DFT results

Q: What does hybrid DFT (HSE06) give for H_O (one H on an O site) in amorphous InGaZnO₄ (mean over 3 sites with 2 In + 1 Ga + 1 Zn around the site) (remark: a learned potential made the glass; not checked against measurements; the RPA puts such levels lower in energy; leaves out sites that trap nothing; some of its traps are shallow in r2SCAN, and may ionise in a larger cell)?
A: The transition level below conduction band (+1/-1) is -0.61 eV and the transition level below conduction band (+1/-1, after any downhill hop at each charge) is -0.61 eV.